DFT results

| Crystal | Space group | System | Theory | Result |
|---|---|---|---|---|
| ScAg2Sb | P4/mmm | 121Sb Mössbauer spectrum | r2SCAN | Sb isomer shift δ (vs. InSb) 0.27 mm/s; Sb quadrupole coupling constant -15.76 mm/s; EFG tensor eigenvalue V_zz for Sb 35.9 ×10²¹ V/m²; electric field gradient asymmetry η at the antimony nucleus 0.00 |
| Ti₄C₂SbAs | P6̄m2, No. 187 | Sb-121 Mossbauer data | r2SCAN | Sb isomer shift δ (vs. InSb) -0.15 mm/s; Sb quadrupole coupling constant 12.30 mm/s; EFG tensor eigenvalue V_zz for Sb -28.1 ×10²¹ V/m²; electric field gradient asymmetry η at the antimony nucleus 0.00 |
| SrSnSb | P4/nmm, No. 129 | Sb-121 Mossbauer data | r²SCAN+rVV10 | Sb isomer shift δ (vs. InSb) 0.53 mm/s; Sb quadrupole coupling constant -11.41 mm/s; EFG tensor eigenvalue V_zz for Sb 26.0 ×10²¹ V/m²; electric field gradient asymmetry η at the antimony nucleus 0.00 |
| Ti6IrSb | Pm-3 | 121Sb Mössbauer spectrum | r2SCAN | Sb isomer shift δ (vs. InSb) 2.60 mm/s; Sb quadrupole coupling constant -0.08 mm/s; EFG tensor eigenvalue V_zz for Sb 0.177 ×10²¹ V/m²; electric field gradient asymmetry η at the antimony nucleus 0.82 |
| Sr₂Pt₆BSb | R3̄m, No. 166 | Sb-121 Mossbauer data | r2SCAN | Sb isomer shift δ (vs. InSb) 3.03 mm/s; Sb quadrupole coupling constant 4.37 mm/s; EFG tensor eigenvalue V_zz for Sb -9.98 ×10²¹ V/m²; electric field gradient asymmetry η at the antimony nucleus 0.00 |
| Sr₂NiSbO₆ | C2/m, No. 12 | Sb-121 Mossbauer data | r2SCAN | Sb isomer shift δ (vs. InSb) 8.00 mm/s; Sb quadrupole coupling constant 4.24 mm/s; EFG tensor eigenvalue V_zz for Sb -9.67 ×10²¹ V/m²; electric field gradient asymmetry η at the antimony nucleus 0.08 |
| Y₆SnSb₂Te₃ | C2/m, No. 12 | Sb-121 Mossbauer data | r²SCAN+rVV10 | Sb isomer shift δ (vs. InSb) 1.67 mm/s; Sb quadrupole coupling constant -0.72 mm/s; EFG tensor eigenvalue V_zz for Sb 1.64 ×10²¹ V/m²; electric field gradient asymmetry η at the antimony nucleus 0.30 |
| Ga2SbSe4 | P4/nnc | 121Sb Mössbauer spectrum | r²SCAN+rVV10 | Sb isomer shift δ (vs. InSb) -6.43 mm/s; Sb quadrupole coupling constant 14.37 mm/s; EFG tensor eigenvalue V_zz for Sb -32.8 ×10²¹ V/m²; electric field gradient asymmetry η at the antimony nucleus 0.00 |
| Hf₂Rh₅Sb | Pbam, No. 55 | Sb-121 Mossbauer data | r2SCAN | Sb isomer shift δ (vs. InSb) 3.34 mm/s; Sb quadrupole coupling constant -4.86 mm/s; EFG tensor eigenvalue V_zz for Sb 11.1 ×10²¹ V/m²; electric field gradient asymmetry η at the antimony nucleus 0.37 |
| FeGaSbO₆ | C2/c, No. 15 | Sb-121 Mossbauer data | r2SCAN | Sb isomer shift δ (vs. InSb) 7.78 mm/s; Sb quadrupole coupling constant 3.31 mm/s; EFG tensor eigenvalue V_zz for Sb -7.55 ×10²¹ V/m²; electric field gradient asymmetry η at the antimony nucleus 0.72 |
| MnSbTe | P2₁/c, No. 14 | Sb-121 Mossbauer data | r²SCAN+rVV10 | Sb isomer shift δ (vs. InSb) -1.73 mm/s; Sb quadrupole coupling constant -17.91 mm/s; EFG tensor eigenvalue V_zz for Sb 40.8 ×10²¹ V/m²; electric field gradient asymmetry η at the antimony nucleus 0.17 |
| CuAuSbTe | R3̄m, No. 166 | Sb-121 Mossbauer data | r2SCAN | Sb isomer shift δ (vs. InSb) -3.07 mm/s |